{"compound": "GaBiIn2S6", "space_group": "Cm", "method": "PBEsol+D3(BJ)", "harmonic average of the effective mass of holes over crystal directions [m_e]": 0.772}
{"compound": "AlZn3ScO6", "space_group": "R3m, no. 160", "method": "GAM", "harmonic average of the effective mass of holes over crystal directions [m_e]": 1.179}
{"compound": "TiAg2BaF8", "space_group": "P2/m, no. 10", "method": "r2SCAN+rVV10", "remark": "doubtful", "harmonic average of the effective mass of holes over crystal directions [m_e]": 4.061}
{"compound": "Li2InAlSe4", "space_group": "I-4", "method": "vdW-DF3-opt2", "harmonic average of the effective mass of holes over crystal directions [m_e]": 0.592}
{"compound": "PbMg2SiPAs3", "space_group": "P1, no. 1", "method": "TASK", "harmonic average of the effective mass of holes over crystal directions [m_e]": 0.323}
{"compound": "InLiSSe", "space_group": "I212121, no. 24", "method": "r2SCAN meta-GGA", "harmonic average of the effective mass of holes over crystal directions [m_e]": 0.545, "G_VRH [GPa]": 16.59, "modulus of elasticity (Hill average) [GPa]": 43.34, "Poisson's ratio (Voigt–Reuss–Hill average)": 0.306, "speed of sound (longitudinal, polycrystalline) [km/s]": 3.880}
{"compound": "Na4Ag2PSb", "space_group": "Amm2", "method": "DFT (PBEsol)", "harmonic average of the effective mass of holes over crystal directions [m_e]": 0.405, "G_VRH [GPa]": 16.51, "modulus of elasticity (Hill average) [GPa]": 41.88, "Poisson's ratio (Voigt–Reuss–Hill average)": 0.268, "speed of sound (longitudinal, polycrystalline) [km/s]": 3.577}
{"compound": "ordered MgSi0.5Ge0.5Sb2", "space_group": "I-4, no. 82", "method": "TM", "harmonic average of the effective mass of holes over crystal directions [m_e]": 0.168}
{"compound": "Sr6SbAs2Br3", "space_group": "C2/m", "method": "optB88-vdW", "harmonic average of the effective mass of holes over crystal directions [m_e]": 0.534, "energy of mixing ΔE_mix (reference states: Sr2SbBr and Sr2AsBr, both in space group R-3m) [meV atom⁻¹]": 4.448}
{"compound": "ordered In0.25Al0.75As0.5Sb0.5", "space_group": "R3m, no. 160", "method": "r2SCAN meta-GGA", "harmonic average of the effective mass of holes over crystal directions [m_e]": 0.199}
{"compound": "Cu3TlS2", "space_group": "P-3m1, no. 164", "method": "HLE16", "harmonic average of the effective mass of holes over crystal directions [m_e]": 1.643}
{"compound": "ordered Ba2AsBr0.5I0.5", "space_group": "R-3m, no. 166", "method": "AM05", "remark": "doubtful", "harmonic average of the effective mass of holes over crystal directions [m_e]": 1.308}
{"compound": "Rb2AsOF5", "space_group": "I4mm, no. 107", "method": "DFT (PBEsol)", "remark": "doubtful", "harmonic average of the effective mass of holes over crystal directions [m_e]": 4.065}
{"compound": "KNO2", "space_group": "C2", "method": "GAM", "remark": "doubtful", "harmonic average of the effective mass of holes over crystal directions [m_e]": 6.009}
{"compound": "ZrRuAl2", "space_group": "F-43m", "method": "WC", "remark": "doubtful: the gap is so narrow that the bands may be inverted", "harmonic average of the effective mass of holes over crystal directions [m_e]": 0.439}
{"compound": "K2SrSiS3Se", "space_group": "P1, no. 1", "method": "DFT-LDA", "harmonic average of the effective mass of holes over crystal directions [m_e]": 1.319}
{"compound": "InLuRb2I6", "space_group": "Fm-3m, no. 225", "method": "DFT (PBEsol)", "harmonic average of the effective mass of holes over crystal directions [m_e]": 0.445, "highest zone-center phonon frequency of the computed cell [cm⁻¹]": 129.5}
{"compound": "BeCsAs", "space_group": "P-6m2, no. 187", "method": "r2SCAN meta-GGA", "remark": "doubtful", "harmonic average of the effective mass of holes over crystal directions [m_e]": 0.376}
{"compound": "Pb3SSeTe", "space_group": "P3m1, no. 156", "method": "GLLB-SC", "remark": "doubtful", "harmonic average of the effective mass of holes over crystal directions [m_e]": 0.136}
{"compound": "HfCu2BaS4", "space_group": "I222, no. 23", "method": "r2SCAN meta-GGA", "harmonic average of the effective mass of holes over crystal directions [m_e]": 0.638}
{"compound": "VGaO4", "space_group": "Cmcm, no. 63", "method": "DFT-LDA", "harmonic average of the effective mass of holes over crystal directions [m_e]": 1.728}
{"compound": "CeSnO4", "space_group": "P4/mmm", "system": "1 + 1 superlattice", "method": "mTASK", "remark": "doubtful", "harmonic average of the effective mass of holes over crystal directions [m_e]": 1.325}
{"compound": "BaBi2O6", "space_group": "P-31m", "method": "DFT (PBEsol)", "remark": "doubtful", "harmonic average of the effective mass of holes over crystal directions [m_e]": 4.024}
{"compound": "InAsO4", "space_group": "I41/a, no. 88", "method": "SCAN+rVV10", "remark": "doubtful", "harmonic average of the effective mass of holes over crystal directions [m_e]": 2.812}
{"compound": "Mg4GeSe5", "space_group": "I4/m", "method": "WC", "harmonic average of the effective mass of holes over crystal directions [m_e]": 0.231}
{"compound": "Sb2O2Se", "space_group": "I4/mmm, no. 139", "method": "BEEF-vdW", "remark": "doubtful: the gap is so narrow that the bands may be inverted", "harmonic average of the effective mass of holes over crystal directions [m_e]": 0.622}
{"compound": "KCsS", "space_group": "P63/mmc", "method": "r2SCAN meta-GGA", "remark": "doubtful", "harmonic average of the effective mass of holes over crystal directions [m_e]": 1.281}
{"compound": "RaTe2", "space_group": "C2/c", "method": "DFT (PBEsol)", "harmonic average of the effective mass of holes over crystal directions [m_e]": 0.928, "G_VRH [GPa]": 10.14, "modulus of elasticity (Hill average) [GPa]": 26.93, "highest zone-center phonon frequency of the computed cell [cm⁻¹]": 142.5, "Poisson's ratio (Voigt–Reuss–Hill average)": 0.328, "speed of sound (longitudinal, polycrystalline) [km/s]": 2.489}
{"compound": "Ag2CsFrTe2", "space_group": "P-3m1, no. 164", "method": "MVS", "harmonic average of the effective mass of holes over crystal directions [m_e]": 0.291}
{"compound": "Pb3Sr2BaSe6", "space_group": "C2/m, no. 12", "method": "EV93", "harmonic average of the effective mass of holes over crystal directions [m_e]": 0.398}
{"compound": "ZnLiNaGeSe4", "space_group": "Pc, no. 7", "method": "optB88-vdW", "remark": "doubtful", "harmonic average of the effective mass of holes over crystal directions [m_e]": 0.594}
{"compound": "ordered Sn0.5Ge0.5Te1.25Se0.75", "space_group": "P1, no. 1", "method": "HISS", "remark": "doubtful: it relaxed to a cell whose proportions differ from the given one's by over 8%", "harmonic average of the effective mass of holes over crystal directions [m_e]": 0.372, "energy of mixing ΔE_mix (reference states: SnGeSe4 and SnGeTe4, both in space group P-42c) [meV atom⁻¹]": 6.493}